DFT results

[r²SCAN] Ti3CS (Cmcm) (remark: metallic, and in good metals electrons carry most of the heat): ratio of bulk to shear moduli (K/G) = 1.59, v_l = 8.13 km s⁻¹, shear-wave speed c_s = 4.75 km s⁻¹, average sound velocity = 5.27 km s⁻¹, Debye temperature T_D = 669 K, theoretical minimum κ_L = 1.8 W/m-K
[r²SCAN] NaLa2TaO6 (P21/c): ratio of bulk to shear moduli (K/G) = 1.95, v_l = 5.15 km s⁻¹, shear-wave speed c_s = 2.85 km s⁻¹, average sound velocity = 3.17 km s⁻¹, Debye temperature T_D = 393 K, theoretical minimum κ_L = 1.0 W/m-K
[r²SCAN] ScMn6Al6 (Imm2) (remark: metallic, and in good metals electrons carry most of the heat): ratio of bulk to shear moduli (K/G) = 1.15, v_l = 6.59 km s⁻¹, shear-wave speed c_s = 4.18 km s⁻¹, average sound velocity = 4.59 km s⁻¹, Debye temperature T_D = 553 K, theoretical minimum κ_L = 1.4 W/m-K
[r²SCAN] CaAg2GeF8 (P2/m): ratio of bulk to shear moduli (K/G) = 2.52, v_l = 3.29 km s⁻¹, shear-wave speed c_s = 1.67 km s⁻¹, average sound velocity = 1.88 km s⁻¹, Debye temperature T_D = 228 K, theoretical minimum κ_L = 0.61 W/m-K
[r²SCAN] Au5GeBi (P4/mmm) (remark: metallic, and in good metals electrons carry most of the heat): ratio of bulk to shear moduli (K/G) = 11.3, v_l = 2.80 km s⁻¹, shear-wave speed c_s = 0.79 km s⁻¹, average sound velocity = 0.90 km s⁻¹, Debye temperature T_D = 97 K, theoretical minimum κ_L = 0.32 W/m-K
[r2SCAN+U] BaCr(BO3)2 (P-1): ratio of bulk to shear moduli (K/G) = 2.50, v_l = 6.08 km s⁻¹, shear-wave speed c_s = 3.10 km s⁻¹, average sound velocity = 3.48 km s⁻¹, Debye temperature T_D = 454 K, theoretical minimum κ_L = 1.3 W/m-K
[r²SCAN] La2Pt4InSn (P-3m1) (remark: metallic, and in good metals electrons carry most of the heat): ratio of bulk to shear moduli (K/G) = 3.01, v_l = 3.58 km s⁻¹, shear-wave speed c_s = 1.72 km s⁻¹, average sound velocity = 1.93 km s⁻¹, Debye temperature T_D = 205 K, theoretical minimum κ_L = 0.50 W/m-K
[r²SCAN] TmNiP (P63/mmc) (remark: metallic, and in good metals electrons carry most of the heat): ratio of bulk to shear moduli (K/G) = 1.96, v_l = 5.14 km s⁻¹, shear-wave speed c_s = 2.83 km s⁻¹, average sound velocity = 3.15 km s⁻¹, Debye temperature T_D = 372 K, theoretical minimum κ_L = 0.94 W/m-K
[r²SCAN] Ca4Mg3Cu2 (C2/m) (remark: metallic, and in good metals electrons carry most of the heat): ratio of bulk to shear moduli (K/G) = 1.93, v_l = 4.53 km s⁻¹, shear-wave speed c_s = 2.51 km s⁻¹, average sound velocity = 2.79 km s⁻¹, Debye temperature T_D = 274 K, theoretical minimum κ_L = 0.57 W/m-K
[r²SCAN] ScZrMnCo3 (R3m) (remark: metallic, and in good metals electrons carry most of the heat): ratio of bulk to shear moduli (K/G) = 2.49, v_l = 5.32 km s⁻¹, shear-wave speed c_s = 2.72 km s⁻¹, average sound velocity = 3.05 km s⁻¹, Debye temperature T_D = 375 K, theoretical minimum κ_L = 1.0 W/m-K
[r2SCAN+rVV10] PdSeO3 (C2/m): ratio of bulk to shear moduli (K/G) = 2.01, v_l = 3.41 km s⁻¹, shear-wave speed c_s = 1.86 km s⁻¹, average sound velocity = 2.08 km s⁻¹, Debye temperature T_D = 254 K, theoretical minimum κ_L = 0.67 W/m-K
[r²SCAN] Sc8Co2In (Imm2) (remark: metallic, and in good metals electrons carry most of the heat): ratio of bulk to shear moduli (K/G) = 1.81, v_l = 5.28 km s⁻¹, shear-wave speed c_s = 2.98 km s⁻¹, average sound velocity = 3.32 km s⁻¹, Debye temperature T_D = 359 K, theoretical minimum κ_L = 0.83 W/m-K
[r²SCAN] Sr2NCl (R-3m): ratio of bulk to shear moduli (K/G) = 1.62, v_l = 4.89 km s⁻¹, shear-wave speed c_s = 2.85 km s⁻¹, average sound velocity = 3.16 km s⁻¹, Debye temperature T_D = 331 K, theoretical minimum κ_L = 0.73 W/m-K
[r²SCAN] Zr2Ni3Rh3 (Pmmm) (remark: metallic, and in good metals electrons carry most of the heat): ratio of bulk to shear moduli (K/G) = 2.00, v_l = 5.86 km s⁻¹, shear-wave speed c_s = 3.21 km s⁻¹, average sound velocity = 3.57 km s⁻¹, Debye temperature T_D = 440 K, theoretical minimum κ_L = 1.2 W/m-K
[r²SCAN] NbWCrMn (F-43m) (remark: metallic, and in good metals electrons carry most of the heat): ratio of bulk to shear moduli (K/G) = 2.18, v_l = 6.09 km s⁻¹, shear-wave speed c_s = 3.25 km s⁻¹, average sound velocity = 3.63 km s⁻¹, Debye temperature T_D = 450 K, theoretical minimum κ_L = 1.2 W/m-K
[r²SCAN] La2CoAl8 (P4/mmm) (remark: metallic, and in good metals electrons carry most of the heat): ratio of bulk to shear moduli (K/G) = 1.26, v_l = 6.20 km s⁻¹, shear-wave speed c_s = 3.85 km s⁻¹, average sound velocity = 4.24 km s⁻¹, Debye temperature T_D = 468 K, theoretical minimum κ_L = 1.1 W/m-K
[r2SCAN+rVV10] Zr2Te4O11Br2 (P-1): ratio of bulk to shear moduli (K/G) = 1.40, v_l = 3.81 km s⁻¹, shear-wave speed c_s = 2.30 km s⁻¹, average sound velocity = 2.55 km s⁻¹, Debye temperature T_D = 292 K, theoretical minimum κ_L = 0.70 W/m-K
[r²SCAN] Ca2Cu7Zn3 (P2/m) (remark: metallic, and in good metals electrons carry most of the heat): ratio of bulk to shear moduli (K/G) = 2.33, v_l = 4.76 km s⁻¹, shear-wave speed c_s = 2.49 km s⁻¹, average sound velocity = 2.78 km s⁻¹, Debye temperature T_D = 333 K, theoretical minimum κ_L = 0.88 W/m-K
[r²SCAN] VMnB3 (Cmcm) (remark: metallic, and in good metals electrons carry most of the heat): ratio of bulk to shear moduli (K/G) = 1.14, v_l = 10.0 km s⁻¹, shear-wave speed c_s = 6.36 km s⁻¹, average sound velocity = 6.99 km s⁻¹, Debye temperature T_D = 1040 K, theoretical minimum κ_L = 3.2 W/m-K
[r²SCAN] Sc2Ni12P7 (P-6) (remark: metallic, and in good metals electrons carry most of the heat): ratio of bulk to shear moduli (K/G) = 2.62, v_l = 6.56 km s⁻¹, shear-wave speed c_s = 3.30 km s⁻¹, average sound velocity = 3.70 km s⁻¹, Debye temperature T_D = 485 K, theoretical minimum κ_L = 1.4 W/m-K
[r²SCAN] Ca5YGa6 (Immm) (remark: metallic, and in good metals electrons carry most of the heat): ratio of bulk to shear moduli (K/G) = 2.25, v_l = 4.19 km s⁻¹, shear-wave speed c_s = 2.21 km s⁻¹, average sound velocity = 2.47 km s⁻¹, Debye temperature T_D = 255 K, theoretical minimum κ_L = 0.58 W/m-K
[r²SCAN] BaRu2O8 (C2/m): ratio of bulk to shear moduli (K/G) = 2.73, v_l = 3.28 km s⁻¹, shear-wave speed c_s = 1.63 km s⁻¹, average sound velocity = 1.83 km s⁻¹, Debye temperature T_D = 214 K, theoretical minimum κ_L = 0.56 W/m-K
[r²SCAN] SrScS2F (P4/mmm): ratio of bulk to shear moduli (K/G) = 1.70, v_l = 6.36 km s⁻¹, shear-wave speed c_s = 3.65 km s⁻¹, average sound velocity = 4.05 km s⁻¹, Debye temperature T_D = 440 K, theoretical minimum κ_L = 1.0 W/m-K
[r²SCAN] Mg3PtBi (P21/m) (remark: metallic, and in good metals electrons carry most of the heat): ratio of bulk to shear moduli (K/G) = 2.82, v_l = 3.19 km s⁻¹, shear-wave speed c_s = 1.57 km s⁻¹, average sound velocity = 1.76 km s⁻¹, Debye temperature T_D = 185 K, theoretical minimum κ_L = 0.44 W/m-K